DFT results

formula, space group, case, theory, longitudinal acoustic velocity (polycrystalline average) [km/s], polycrystalline shear wave velocity [km/s], θ_D^el [K]
intermetallic TmCd3, Pm-3m, -, SevenNet-l3i5 (machine-learned potential), 3.040, 1.442, 168.4
Ti2RuNi2Si5, I4mm, I4mm order with 69% unlike pairs, PBEsol, 6.344, 2.852, 411.9
intermetallic V2Al, Fmmm, -, HSEsol, 7.410, 3.947, 553.2
intermetallic Pd2NiIn, P4/mmm, at the lattice parameters of Pd2AuIn, PBEsol, 3.918, 2.018, 265.7
scandium chromium aluminum oxide ScCr2AlO6, R3, -, PBEsol, 8.905, 4.800, 746.0
intermetallic Pt3Ni3Mg2, Pmmm, at the lattice parameters of Pt3Ni3Zn2, r2SCAN, 5.042, 2.624, 371.2
Na9PTe3, Pm-3m, -, PET-OMat-S (machine-learned potential), 3.683, 2.084, 223.9
InPS3, Immm, -, PBEsol, 3.266, 1.921, 224.1